Computed values

[r²SCAN] barium hafnium titanium oxide (Ba2HfTiO6) (P4/mmm): density = 7.24 g/cm³, energy relative to competing phases = 16 meV per atom, atomization energy per atom = 6.73 eV per atom